Computed values

With r2SCAN meta-GGA, we obtain for the (100) surface of TaCo3 (space group I4/mmm) (3.6 Å film) a work function of 4.2 eV.
With r2SCAN meta-GGA, we obtain for the (10-10) rhombohedral ScZr3Ru4 surface (space group R-3m) (film thickness 6.6 Å) a work function of 3.5 eV.